DFT results

| Crystal | Symmetry | Case | Theory | Result |
|---|---|---|---|---|
| V2C18SbTe3 | P-3m1 | - | r²SCAN | ρ 3.92 g/cc; decomposition energy ΔE_d (compound minus competing phases) 67 meV per atom; E_coh 6.55 eV atom⁻¹; N(E_F) 0.12 per eV per atom |
| Fe23O32 | P-4m2 | - | r2SCAN+U | maximum magnetic moment on an individual atom 4.00 Bohr magnetons; magnetisation μ_0M 0.96 T; E(lowest non-FM order) − E(FM) -124 meV per magnetic atom |
| PbCu2O4 | I41/a | - | r²SCAN | E_form -0.85 eV atom⁻¹ |
| HfTaN3 | Pnma | (121) surface | r²SCAN | γ_surf 1.76 J/m2 |